{"formula": "gaseous SiCl(OSiH3)", "case": "name: chloro(siloxo)silicon", "xc": "G0W0@ωB97X-D3(BJ)//ωB97X-D3(BJ)", "remark": "not checked against measurements", "IE of occupied level 11, numbered from the top with degenerate levels merged [eV]": 25.1, "IE of occupied level 12, numbered from the top with degenerate levels merged [eV]": 31.3}
{"formula": "gaseous GeCl2(NH2)2", "case": "name: diaminodichlorogermane", "xc": "G0W0@ωB97X-D3(BJ)//ωB97X-D3(BJ)", "remark": "not checked against measurements", "IE of occupied level 11, numbered from the top with degenerate levels merged [eV]": 24.7, "IE of occupied level 12, numbered from the top with degenerate levels merged [eV]": 25.3, "IE of occupied level 13, numbered from the top with degenerate levels merged [eV]": 27.1, "IE of occupied level 14, numbered from the top with degenerate levels merged [eV]": 27.7}